When the Va_Ta⁰ defect (14-fold site) in a sheet of Se1 Ta2 (54-site supercell) is calculated with DFT-HSE06 (remark: doubtful), the electron work function is 3.75 eV.

We ran DFT-PBEsol on the Va_Cl⁰ defect (site 2 of 3) in Cl3 Tl1 Zn1 in Cc (30-atom supercell, referenced to the pure elements) and found that its defect formation enthalpy ΔHf is 3.33 eV.

We ran DFT-PBEsol on a neutral Se vacancy (site 1 of 5) in a sheet of V2Sn2S3Se5 (36-atom cell, from the pure elements) and found that its defect formation enthalpy ΔHf is 0.90 eV.

We ran DFT-PBEsol on the Zn_Si defect in Ni2 Si2 Zr1 in I4/mmm (sublattice concentration 1/10) and found that its substitutional energy is 1.76 eV.

We ran DFT-r2SCAN on the Va_Sn⁰ defect in Mg2 Sn1 Ti1 in P4/mmm (32-site supercell) and found that its average outward movement of the atoms coordinating the defect site is -0.018 Å and its maximum host-atom displacement is 0.131 Å.

When the In_Ag⁰ defect (next to 12 Ag) in Ag5 Au3 In4 in P3m1 (48-site supercell) is calculated with DFT-PBEsol, the N(E) within ~0.4 eV of EF is 0.324 states/eV per atom.

When the Ru_Sc⁰ defect (next to 1 Ga, 7 Ru and 6 Sc) in Ga1 Ru3 Sc4 in R3̄m (32-site supercell) is calculated with r²SCAN-L, the N(E) within ~0.4 eV of EF is 0.559 states/eV per atom.

We ran DFT-r2SCAN on the Mg_La⁰ defect in La2 Mg1 O1 Y1 in P4/mmm (30-atom supercell, referenced to the pure elements) and found that its defect formation enthalpy ΔHf is 1.11 eV.

When Cl5 F1 Lu1 Y1 in I4mm is calculated with PET-MAD-S 1.6 (machine-learned potential), the formation energy per atom is -2.84 eV per atom.

We ran optPBE-vdW on the Va_Ti⁰ defect (site 2 of 2) in ordered Zr₀.₂₅Ti₀.₇₅O₂ in P4̄m2 (48-site supercell) (remark: doubtful: the moment doesn't fit the electron count, so bands are partly filled on this k-mesh) and found that its net spin magnetic moment per cell is 3.875 μ_B and its largest single-site spin moment (m_max) is 0.666 μ_B.

When Sr2La2CoTe2O12 in R-3 is calculated with OFR2, the largest single-site spin moment (m_max) is 2.603 μ_B.

We ran DFT-r2SCAN on the (110) Hf1 Mo1 Zn1 Zr1 surface in F4̄3m (4.7 Å thick film) and found that its calculated bandgap energy is 0.00 eV.